MACE-MPA-0 (machine-learned potential) run on GeSi4 in C2/m finished: formation enthalpy = 0.00 eV per atom
optB88-vdW run on Al2Cu in #164, (0001) facet, 6.2 Å thick (remark: doubtful: it includes the strain energy of another functional's geometry) finished: surface formation energy = 1.16 J/m2
MACE-MPA-0 (machine-learned potential) run on wurtzite zinc sulfide, (11-20) facet, 3.8 Å thick finished: surface formation energy = 0.30 J/m2
PBEsol run on Y2Sc3N5 in #12, titanium-on-scandium substitution (site 1 of 2), site fraction 1/9 finished: a-axis length = 10.81 angstrom, b lattice parameter = 3.263 angstrom, c-axis lattice parameter = 8.014 angstrom, average bond length at the dopant site (6 nearest neighbors) = 2.197 angstrom, atomic volume change ΔΩ/Ω0 = -1.512 %